originally adsorbate-free NiSi(010) (space group setting Pnma, shortest cell edge b) after an uptake of 14.2 Cl atoms/nm², periodic surface cell, 1.13 nm² in area by r2SCAN+rVV10 (remark: a rebuilt layer, which a real surface needn't reach; from a provisional projection; the starting surface has a lower form) → avg. ICOHP of intact Si–Ni/Si–Si back bonds, before modification, surface Si binding 1 added Cl -2.22 eV, ICOHP_avg of unbroken back bonds to Ni and Si (modified surface, surface Si bonded to 1 added Cl) -2.10 eV